DFT results

Calculations on the (11-20) surface plane of trigonal ordered Ga0.5Al0.5P (P3m1) (3.9 Å film) with GGA-PBE yield an ionization potential (IP) of 5.9 eV. With GGA-PBE, we obtain for Cs2SnBr2I4 (I4/mmm) (remark: without LO-TO splitting) a highest-frequency Γ mode without LO–TO splitting of 184 cm^-1. With GGA-PBEsol, we obtain for the (010) surface plane of orthorhombic LiInSe2 (Pna21) (4.2 Å film) a surface energy σ of 0.4 J/m^2. With PBE+D3(BJ), we obtain for the (001) surface plane of rutile-type SiO2 (12.1 Å film) an ionization potential (IP) of 6.7 eV. When SiO2 (amorphous) is measured, the ionisation energy is 9.4 eV.